A neutral missing palladium atom (V_Pd) in ScPdGa in P-6m2 (36-atom supercell) was studied in r2SCAN meta-GGA, where its mean radial displacement of the defect's first coordination shell (positive outward) equals -0.035 Å and its maximum host-atom displacement equals 0.371 Å.
Within r2SCAN meta-GGA, a neutral missing palladium atom (V_Pd) in CaPd2In7 in I4/mmm (30-atom supercell) is found to have a mean radial displacement of the defect's first coordination shell (positive outward) of -0.069 Å and a maximum host-atom displacement of 0.124 Å.
Within r2SCAN meta-GGA, a neutral missing molybdenum atom (Va_Mo) in VMoC in P3m1 (27-atom supercell) is found to have a mean radial displacement of the defect's first coordination shell (positive outward) of 0.030 Å and a maximum host-atom displacement of 0.072 Å.
A neutral missing indium atom (V_In) (site 3 of 3) in In3Al2N3P2 in Cm (30-atom supercell) was studied in r2SCAN meta-GGA, where its mean radial displacement of the defect's first coordination shell (positive outward) equals -0.110 Å and its maximum host-atom displacement equals 0.661 Å.
Within r2SCAN meta-GGA, a neutral Hf vacancy in Hf2Ti2Al3 in Cmmm (28-atom cell) is found to have a mean radial displacement of the defect's first coordination shell (positive outward) of 0.020 Å and a maximum host-atom displacement of 0.142 Å.
A neutral missing cobalt atom (V_Co) in Sc2Ru3Co in R-3m (24-atom supercell) was studied in r2SCAN meta-GGA, where its mean radial displacement of the defect's first coordination shell (positive outward) equals -0.034 Å and its maximum host-atom displacement equals 0.036 Å.
A neutral missing silicon atom (V_Si) (site 2 of 3) in Y2Ir3AuSi4 in C222 (40-atom supercell) was studied in DFT (PBEsol), where its mean radial displacement of the defect's first coordination shell (positive outward) equals -0.094 Å and its maximum host-atom displacement equals 0.095 Å.
Neutral antisite gadolinium on the strontium sublattice (Gd_Sr) in double perovskite Sr2GdRuO6 (40-atom supercell) was studied in DFT (PBEsol) (remark: not the ground state), where its mean radial displacement of the defect's first coordination shell (positive outward) equals -0.136 Å and its maximum host-atom displacement equals 0.252 Å.
A neutral missing antimony atom (V_Sb) in double perovskite Cs2NaSbCl6 in Fm-3m (40-atom supercell) was studied in HSE06 hybrid DFT, where its mean radial displacement of the defect's first coordination shell (positive outward) equals 0.267 Å and its maximum host-atom displacement equals 0.620 Å.
A neutral missing mercury atom (V_Hg) (site 1 of 3) in Hg4Se3Te in Pmn21 (32-atom supercell) was studied in r2SCAN meta-GGA, where its mean radial displacement of the defect's first coordination shell (positive outward) equals -0.206 Å and its maximum host-atom displacement equals 0.378 Å.
A neutral missing scandium atom (V_Sc) (13-fold site) in Sc4Ir2Pt in R-3m (28-atom supercell) was studied in r2SCAN meta-GGA, where its mean radial displacement of the defect's first coordination shell (positive outward) equals -0.047 Å and its maximum host-atom displacement equals 0.206 Å.
Within r2SCAN meta-GGA, neutral antisite rhodium on the ruthenium sublattice (Rh_Ru) in RuRhAl12 in Amm2 (56-atom supercell) is found to have a mean radial displacement of the defect's first coordination shell (positive outward) of 0.011 Å and a maximum host-atom displacement of 0.043 Å.
Within r2SCAN meta-GGA, neutral antisite nickel on the antimony sublattice (Ni_Sb) (4-fold site) in Sr2Ni4SnSb3 in P-4m2 (30-atom supercell) is found to have a mean radial displacement of the defect's first coordination shell (positive outward) of -0.044 Å and a maximum host-atom displacement of 0.182 Å.
A neutral missing tin atom (V_Sn) (12-fold site) in Sr3Pd4Sn7 in P-1 (28-atom supercell) was studied in r2SCAN meta-GGA, where its mean radial displacement of the defect's first coordination shell (positive outward) equals -0.027 Å and its maximum host-atom displacement equals 0.235 Å.
Within r2SCAN meta-GGA, neutral antisite ruthenium on the aluminum sublattice (Ru_Al) (next to 5 Al, 8 Ru and 1 W) in WRu5Al4 in P4/mmm (40-atom supercell) (remark: doubtful: the result may have an error that comes from the set-up or the analysis) is found to have a mean radial displacement of the defect's first coordination shell (positive outward) of 0.003 Å.
A neutral missing nickel atom (V_Ni) in Ni2PO5 in Fddd (32-atom supercell) was studied in DFT (PBEsol), where its mean radial displacement of the defect's first coordination shell (positive outward) equals 0.114 Å and its maximum host-atom displacement equals 0.298 Å.
Within r2SCAN meta-GGA, a neutral missing aluminum atom (V_Al) (site 1 of 2) in MnCo5Al4 in P4/mmm (40-atom supercell) is found to have a mean radial displacement of the defect's first coordination shell (positive outward) of -0.096 Å and a maximum host-atom displacement of 0.185 Å.
Within r2SCAN meta-GGA, neutral antisite palladium on the silver sublattice (Pd_Ag) in Pd2AgZn in Fm-3m (32-atom supercell) is found to have a mean radial displacement of the defect's first coordination shell (positive outward) of -0.008 Å and a maximum host-atom displacement of 0.033 Å.
A neutral missing platinum atom (V_Pt) (site 2 of 5) in MnPt14Pd in P4/mmm (32-atom supercell) was studied in DFT (PBEsol), where its mean radial displacement of the defect's first coordination shell (positive outward) equals -0.054 Å and its maximum host-atom displacement equals 0.063 Å.
Neutral antisite palladium on the scandium sublattice (Pd_Sc) (next to 12 Cu and 4 Sc) in Sc3PdCu8 in P3m1 (36-atom supercell) was studied in r2SCAN meta-GGA, where its mean radial displacement of the defect's first coordination shell (positive outward) equals -0.037 Å and its maximum host-atom displacement equals 0.195 Å.
A neutral Y vacancy in Y2TiPd9 in P4/mmm (24-atom cell) was studied in r2SCAN meta-GGA, where its mean radial displacement of the defect's first coordination shell (positive outward) equals -0.052 Å and its maximum host-atom displacement equals 0.171 Å.
A neutral S vacancy (site 3 of 3) in Pb4SnS5 in C2/m (30-atom cell) was studied in r2SCAN+rVV10, where its mean radial displacement of the defect's first coordination shell (positive outward) equals -0.095 Å and its maximum host-atom displacement equals 0.101 Å.
Within r2SCAN meta-GGA, a neutral Ca vacancy in Ca2PdIn in P4/mmm (32-atom cell) is found to have a mean radial displacement of the defect's first coordination shell (positive outward) of -0.150 Å and a maximum host-atom displacement of 1.638 Å.
A neutral missing fluorine atom (V_F) in Hg2NbF6 in P-31m (27-atom supercell) was studied in r2SCAN meta-GGA, where its mean radial displacement of the defect's first coordination shell (positive outward) equals 0.796 Å and its maximum host-atom displacement equals 1.141 Å.